Computed values

Crystal	Space group	Functional	Calculated density [g/cc]	Energy relative to competing phases [meV atom⁻¹]	E_coh [eV atom⁻¹]	DOS at the Fermi level [per eV per atom]
GdRu₆As₄	P6̄m2, hexagonal	DFT (r2SCAN)	10.44	13	5.33	0.43